Calculated properties

| Crystal | Symmetry | System | Functional | Remark | Result |
|---|---|---|---|---|---|
| D022 niobium trialuminide | - | +3.6% uniaxial strain parallel to [001] | DFT (PBEsol) | - | DOS within ~0.2 eV of E<sub>F</sub> 0.146 states/eV per atom; total energy per atom referenced to zero strain 15.99 meV atom⁻¹; uniaxial normal stress (compression negative) 9.078 GPa |
| PbAl<sub>2</sub>SiO<sub>6</sub> | P-3m1 | - | DFT-LDA | - | average volume per atom 11 Å³ per atom |
| lithium niobate | R3 | R3-type order, 43% pairs of dissimilar atoms | DFT (PBEsol) | - | total energy with respect to the R3c-ordered phase 145.7 meV atom⁻¹ |
| delta-AuSn | P63/mmc | - | r2SCAN meta-GGA | - | DOS within ~0.2 eV of E<sub>F</sub> 0.311 states/eV per atom; avg. Fermi velocity v<sub>F</sub> 11.88 10⁵ m/s |
| FePtNi<sub>6</sub> | Cmcm | (010) plane strained biaxially by +1.5% | DFT (PBEsol) | - | theoretical band gap 0.0 eV |
| CoPdTe<sub>4</sub> | P2/m | - | DFT-LDA | without LO-TO splitting | highest Γ-point phonon frequency 251 cm^-1 |
| CrCl3 | - | sheet, +1.5% biaxial strain in its plane | DFT (PBEsol) | - | wavenumber of the lowest-lying optical phonon at the Brillouin zone centre (negative if imaginary) 105.2 cm^-1 |
| NbMo3O8 | C2/m | - | DFT (PBEsol) | without LO-TO splitting | highest Γ-point phonon frequency 723 cm^-1 |
| Hf<sub>3</sub>CrN<sub>4</sub> | C2/m | using the Ti<sub>3</sub>CrN<sub>4</sub> cell parameters | DFT (PBEsol) | - | magnetization M 0.1 μB/atom |
| Mo<sub>2</sub>Al | Fm-3m | - | DFT-LDA | - | density 7.187 g/cm3; average nearest-neighbor distance 2.542 Å; unit cell dimension a 5.870 Å; avg. NN distance at the Al site (8 neighbors) 2.542 Å |
| ordered Sc<sub>0.5</sub>Ga<sub>0.5</sub>N | R-3m | - | DFT (PBE) | - | density 5.562 g/cm3; average nearest-neighbor distance 2.188 Å; unit cell dimension a 3.142 Å; lattice parameter c 14.95 Å; avg. NN distance at the Ga site (6 neighbors) 2.176 Å |
| ordered Cd<sub>0.5</sub>Hg<sub>0.25</sub>Zn<sub>0.25</sub>Te | P3m1 | P3m1-type order, 30% pairs of dissimilar atoms | SevenNet-l3i5 (machine-learned potential) | - | polycrystalline shear modulus in the Voigt-Reuss-Hill approximation 12.58 GPa; Young's modulus (Voigt–Reuss–Hill average) 33.78 GPa; C<sub>11</sub> 51.88 GPa; C<sub>12</sub> 30.09 GPa; C<sub>13</sub> 22.97 GPa; C<sub>33</sub> 66.18 GPa |
| ScPb2NbO6 | Pmm2 | - | DFT (PBEsol) | doubtful | directionally averaged hole effective mass (harmonic mean) 0.543 m0 |
| TiCo<sub>2</sub>Al<sub>2</sub> | I4mm | - | PET-OMAD-S (machine-learned potential) | - | average volume per atom 12 Å³ per atom |
| KCuH<sub>3</sub> | I4/mcm | (001) plane strained biaxially by +1.5% | DFT (PBE) | - | wavenumber of the lowest-lying optical phonon at the Brillouin zone centre (negative if imaginary) -235.9 cm^-1 |
| IrPd<sub>3</sub> | P-6m2 | external pressure of 2 GPa | DFT-LDA | - | average volume per atom 14 Å³ per atom |